Task: estimate the r2SCAN+rVV10 result for C6H26As2Mn3N8S6 (space group P-1, No. 2).
Answer: shortest N–H bond length 1.02 Å, shortest C–H bond length 1.09 Å, shortest Mn–N bond length 2.22 Å and shortest As–S bond length 2.25 Å

Task: estimate the DFT-r2SCAN result for Al5AgPd4 (space group P4/mmm, No. 123).
Answer: shortest Pd–Al bond length 2.61 Å and shortest Ag–Al bond length 2.77 Å

Q: What does r2SCAN+U+rVV10 give for RbZnTiCl6 (space group C2)?
A: The shortest Ti–Cl bond length is 2.42 Å, the shortest Zn–Cl bond length is 2.43 Å and the shortest Rb–Cl bond length is 3.23 Å.

Q: What does r2SCAN+U give for CrTa2O5N (space group P21)?
A: The shortest Ta–N bond length is 1.90 Å, the shortest Ta–O bond length is 1.90 Å and the shortest Cr–N bond length is 1.99 Å.

Task: estimate the DFT-r2SCAN result for Ru5TaSi4 (space group P4/mmm, No. 123).
Answer: shortest Ru–Si bond length 2.45 Å and shortest Ta–Ru bond length 2.81 Å

Task: estimate the r2SCAN+rVV10 result for AcSiI (space group P-3m1, No. 164).
Answer: Si–Si nearest-neighbor distance 2.51 Å, shortest Ac–Si bond length 3.25 Å and shortest Ac–I bond length 3.37 Å

Q: What does DFT-r2SCAN give for Sr3Ca2Mg4 (space group P-3m1)?
A: The shortest Ca–Mg bond length is 3.38 Å, the Mg–Mg nearest-neighbor distance is 3.42 Å and the shortest Sr–Mg bond length is 3.45 Å.

Q: What does r2SCAN+rVV10 give for HfP2S8 (space group P-4n2)?
A: The shortest P–S bond length is 1.99 Å, the S–S nearest-neighbor distance is 2.07 Å and the shortest Hf–S bond length is 2.59 Å.

Task: estimate the DFT-r2SCAN result for AlRu2Ge (space group Pmma, No. 51).
Answer: shortest Ru–Ge bond length 2.51 Å and shortest Ru–Al bond length 2.59 Å

Task: estimate the DFT-r2SCAN result for Ga3Au4La (space group P4/mmm, No. 123).
Answer: Ga–Ga nearest-neighbor distance 2.50 Å, shortest Au–Ga bond length 2.58 Å and shortest La–Au bond length 3.38 Å

Task: estimate the r2SCAN+rVV10 result for C6H7Br2N (space group P21/c, No. 14).
Answer: shortest H–N bond length 1.05 Å, shortest C–H bond length 1.08 Å, C–C nearest-neighbor distance 1.38 Å, shortest C–Br bond length 1.99 Å and shortest H–Br bond length 2.13 Å

Q: What does DFT-r2SCAN give for CePN3 (space group Cmcm, No. 63)?
A: The shortest P–N bond length is 1.60 Å and the shortest Ce–N bond length is 2.30 Å.